An In atom (bonded to 5 O; 3.28 Å from the defect) at interstitial H (charge -1; as H on metal; nearest metals Zn at 1.6 Å, In at 1.9 Å, Zn at 2.6 Å, Ga at 3.0 Å and In at 3.3 Å) in am-InGaZnO4 was studied in LAK on r2SCAN geometries (remark: such values missed their lab check, which had only other elements; a learned potential made the glass; usually not the lowest form at this charge), where its ¹¹⁵In quadrupole coupling C_Q (eQV_zz/h) equals 271 MHz.